{"compound": "CdBi2Se4", "system": "sheet", "method": "PBE+SOC", "CBM depth below vacuum [eV]": 5.11}
{"compound": "natrite (disodium carbonate)", "method": "DFT (PBEsol)", "me* [m0]": 0.61}
{"compound": "TaCu", "space_group": "P4/mmm", "method": "DFT (PBE)", "average volume per atom [Å3/atom]": 15.2}
{"compound": "MnCoNi₂", "space_group": "Pmmm", "system": "-2.4% uniaxial strain along [100]", "method": "DFT (PBEsol)", "longest Co–X distance (X = first-shell neighbor) [Å]": 2.465, "mean ε_trans [%]": 0.563}
{"compound": "Mo2Ni3P", "space_group": "P63/mmc", "system": "-1.5% biaxial strain in the (10-10) plane", "lab value": "unstrained Mo2Ni3P (MgZn2 type, P63/mmc): a = 4.688, c = 7.601 Å (X-ray diffraction), density 9.15 g/cm³ (X-ray density, X-ray diffraction)", "method": "DFT (PBEsol)", "c-axis length [Å]": 7.206, "crystallographic density Dx [g/cc]": 9.643, "average nearest-neighbor distance ⟨dNN⟩ [Å]": 2.383, "minimum distance from P to its nearest neighbors [Å]": 2.256, "longest P–X distance (X = first-shell neighbor) [Å]": 2.272, "strain perpendicular to the (101̄0) plane [%]": 1.308}
{"compound": "In₄AlN₂As₃", "space_group": "C2", "method": "HSE06+D3(BJ)", "calculated band gap Eg [eV]": 0.29}
{"compound": "ordered Hf₀.₅Zr₀.₅N", "space_group": "Fdd2", "method": "rSCAN", "remark": "doubtful: it includes the strain energy of another functional's geometry", "total energy with respect to the P6̄m2-ordered phase [meV per atom]": 0.698}
{"compound": "Pd₂Au₃Cd₂Si₃", "space_group": "P2/m", "method": "DFT (PBEsol)", "average volume per atom [Å3/atom]": 17.1}